Computed values

Q: What does HISS give for O_i near the interfaces of the HfO2/SiO2/Si(110) stack (depth 1.1 Å in a-SiO2 from interface 1, top Si(110) face/SiO2, binds to 2 Si in charge state 0 and to 2 Si in charge state -2) (remark: one site in one model; a metastable level in HSE06; its rebonding leaves an atom further out short of a bond; the same calculation in HSE06 missed its lab check)?
A: The thermodynamic transition level ε(-1/-2) relative to the Si valence band maximum is 0.87 eV.

Task: estimate the DFT (r2SCAN) result for a regular Si-Si bond with added NH near the interface of SiO2 on Si(001) (0.2 Å from interface 2 on the amorphous SiO2 side) (remark: one site in one model; one charge is only metastable; a lower structure may be missing; the same calculation in HSE06 missed its lab check).
Answer: thermodynamic transition level ε(+2/+1) relative to the Si valence band maximum -0.26 eV, thermodynamic transition level ε(+2/0) relative to the Si valence band maximum -0.82 eV and thermodynamic transition level ε(+1/0) relative to the Si valence band maximum -1.37 eV

Q: What does HISS give for an O vacancy with added F near the Si4O5N2/Si(001) interface (4.7 Å from interface 1 on the amorphous Si4O5N2 side) (remark: one site in one model; its depth differs with its charge; the same calculation in HSE06 missed its lab check)?
A: The thermodynamic transition level ε(+1/0) relative to the Si valence band maximum is 0.83 eV.

Task: estimate the DFT (r2SCAN) result for H interstitial near the Si(001) interface with Si2N2O (distance to interface 2 = 0.4 Å, in a-Si2N2O, CN(N) = 1 at q = +1, CN(N) = 1 at q = -1) (remark: one site in one model; a metastable level in HSE06; the H stays a proton, with its electrons on the stack's own atoms; the same calculation in HSE06 missed its lab check).
Answer: thermodynamic transition level ε(0/-1) relative to the Si valence band maximum 0.67 eV